Task: estimate the r2SCAN meta-GGA result for YLiH₄ in P2/c.
Answer: net spin moment 0.00 μB per atom

Task: estimate the r2SCAN meta-GGA result for Ti₉Ni₇O₂₄ in R3.
Answer: crystal density 5.00 g/cc, ΔE vs. competing phases 69 meV atom⁻¹, E_coh 6.11 eV/atom and N(EF) 0.31 per eV per atom

Task: estimate the r2SCAN meta-GGA result for Sm₅₀Ra in I4/m (nonmagnetic calculation).
Answer: V/N 34.2 Å³ per atom

Q: What does HSE06 hybrid DFT give for AlCu₂Li₃Si₂S₈ in Pma2?
A: The net spin moment is 0.00 μB per atom.

Task: estimate the the study of doping limits (r2SCAN, against HSE06's band edges) result for Sn₂ZnCdN₄ in Pmn2₁.
Answer: p-type pinning level E_pin − E_VBM 1.29 eV and EC − EF at the n-type doping limit -1.54 eV

Q: What does r2SCAN meta-GGA give for RhPt5 in P-3m1?
A: The shear modulus is 65 GPa and the Young's modulus of elasticity is 180 GPa.

Task: estimate the r2SCAN meta-GGA result for V₄AlSiO₈ in F4̄3m.
Answer: calculated energy band gap 0.00 eV

Task: estimate the r2SCAN meta-GGA result for Zn₂Ir₂NiGe₂ in P4/mmm.
Answer: crystal density 12.00 g/cc, ΔE vs. competing phases 105 meV atom⁻¹, E_coh 4.44 eV/atom and N(EF) 0.40 per eV per atom

Q: What does r2SCAN meta-GGA give for Zn₄CuS₄Br in P2₁3?
A: The B0 is 67 GPa.

Q: What does the study of a defect (r2SCAN+rVV10, against HSE06's band edges) give for a Sb-for-Te substitution (SbTe) in Al₂Te₃ in Cc?
A: The formation energy of the defect with the Fermi level at mid-gap, under growth conditions that favour it is 0.84 eV.

Task: estimate the r2SCAN meta-GGA result for Zn₂BiBa₃KGe₃O₁₄ in P2₁ (element: O, face: (0 0 1)).
Answer: E_f(V_O) at the surface 0.26 eV

Q: What does r2SCAN meta-GGA give for the Ti₁₂O₂₃(110) surface in C2/m?
A: The specific surface energy is 0.72 J/m².

Task: estimate the r2SCAN meta-GGA result for YTaSb2O7 in C2221.
Answer: net spin moment 0.00 μB per atom

Q: What does r2SCAN meta-GGA give for MnFe3Si4 in R3?
A: The enthalpy of formation is -0.28 eV/atom.

Task: estimate the r2SCANh result for Sn₁₄Ti₄RhBiO₄₀ in P1̄.
Answer: calculated electronic band gap Eg with SOC included 1.61 eV, crystal density 6.67 g/cc and ΔE vs. competing phases 38 meV atom⁻¹

Task: estimate the r2SCAN meta-GGA result for Ca₃SbN in P6₃/mmc.
Answer: shear modulus 45 GPa and Young's modulus of elasticity 108 GPa